Calculated properties

formula, space group, system, method, result
NiZn2Al, "P2/m, #10", -, r2SCAN, ρ 6.87 g/cm³; energy above the convex hull of competing phases 54 meV per atom; cohesive energy (E_coh) 3.10 eV atom⁻¹; N(E_F) 0.32 per eV per atom
FeSc2TaS6, "P312, #149", -, r2SCAN+rVV10, net magnetization 0.00 μB/atom
MgZn2GaN3, "P63mc, #186", -, HSE06, calculated band-gap energy 1.43 eV
L21 Ti2MnAl, -, -, r2SCAN, maximum magnetic moment on an individual atom 0.85 Bohr magnetons; J_s 0.01 T; absolute spin polarisation at the Fermi level 18 %
VP2O6, "C2/c, #15", "double counting: following, bands: r2scan, kelvin: 600", "r2SCAN+DMFT at 600 K, paramagnetic", calculated energy gap of the paramagnetic state from dynamical mean-field theory 4.0 eV; largest long-lived local moment along one axis in paramagnetic DMFT 3.00 Bohr magnetons; largest equal-time local moment ⟨m_z²⟩^(1/2) from dynamical mean-field theory (DMFT) 3.01 Bohr magnetons
CuFe5O8, F-43m, -, r2SCAN+U+rVV10, shear modulus 66.6 GPa; Young's modulus 178 GPa
Zn11Sn3Ge4Sb2Te10, "I-4m2, #119", -, PBEsol, volume 28.1 Å³/atom
ordered CuTe0.2S0.8, "R-3m, #166", -, r2SCAN+rVV10, formation energy from the elements -0.23 eV atom⁻¹